In the lab, In2O3 (Ia-3) shows an ionisation energy of 8.15 eV. According to HSE06@PBE, the (0001) corundum-type In₂O₃ surface (9.7 Å thick film) has an ionization potential (IP) of 7.47 eV.